## orthorhombic HfNb₁₁ (Cmmm)
DFT-r2SCAN results
wavelength of the reflectance dip: 540 nm
minimum reflectance of the dip: 50 %

## wurtzite cadmium oxide
r2SCAN shifted to the HSE06 gap results
ordinary-ray index of refraction at a wavelength of 589 nm: 2.11
refractive index along the c axis at 589 nm: 2.23
lab value: CdO (NaCl type, Fm-3m): refractive index 2.49 (average over various wavelengths); CdO (phase not stated): refractive index 2.49 (lithium light)

## orthorhombic Ba₂PtAs₃ (Fmmm)
r2SCAN+rVV10 results
avg. Bader vol. (Ba): 26.7 Å^3
avg. Bader vol. (Pt): 27.9 Å^3
avg. Bader vol. (As): 27.1 Å^3

## Cu2O3 (R-3c)
DFT-r2SCAN results
maximum integrated spin magnetization within an atomic sphere: 0.83 μB
average spin splitting in the highest 1 eV of occupied states: 0.068 eV
splitting between spin-up and spin-down bands averaged over the bottom 1 eV of empty states: 0.042 eV
energy difference E_non-AM − EAM between the most stable non-altermagnetic and altermagnetic orders: 23 meV per magnetic atom